formula; space group; case; functional; E − E(P4/mmm) [meV atom⁻¹]
tetragonal Ba2ZrTiO6; P4/mmm; initial space group P4mm; GGA-PBEsol; 0.00
cubic Sr2ZrTiO6; Fm-3m; -; TPSS; -14.34
orthorhombic NaLaZr2O6; Imm2; -; MACE-MPA-0 (machine-learned potential); -37.68